Simulation summary

PBEsol gives the (1 0 0) FeB-type titanium monosilicide surface (6.4 Å film) a DOS within ~0.2 eV of EF of 0.529 states/eV per atom.
r2SCANh gives HfZr2TiO8 [I-4, no. 82] a theoretical maximum gap around the Fermi energy of 4.785 eV and a theoretical gap between the highest occupied and lowest unoccupied levels of 4.785 eV.
r²SCAN gives a neutral O vacancy (site 5 of 5) in Ba2Pd7Hg3O14 [C2/m] (26-atom cell, from the pure elements) an energy of formation of 1.91 eV.
HSE06@PBE gives the (11-20) In2AlSb3 surface [P3m1, no. 156] (6.8 Å film) a valence band maximum below the vacuum level of 5.02 eV.
r²SCAN predicts that a neutral Zr interstitial in HfZr4C2N3 [Cm] (30-atom cell, from the pure elements) (remark: doubtful: it includes the strain energy of another functional's geometry) has an energy of formation of 10.79 eV.
r2SCAN0 gives Sb substituting for Mn in Mg3MnTe4 [P-4m2] (1 in 4) a theoretical gap between the highest occupied and lowest unoccupied levels of 1.808 eV, a M_tot per cell of 4 μ_B and a maximum site-projected spin moment of 4.515 μ_B.
PBE+D3(BJ) gives P_S (site 2 of 2) in Pt2S2SeTe [P3m1, no. 156] (1 in 8) a DOS within ~0.4 eV of EF of 0.260 states/eV per atom.
PBE predicts that BiSb3S2Te4 [Cm, no. 8] has a length of lattice vector a of 20.93 Å, a b-axis length of 4.225 Å, a cell length c of 7.354 Å, a calculated density of 5.917 g cm⁻³, a mean nearest-neighbor separation of 2.883 Å and a β (conventional cell) of 97.51 deg.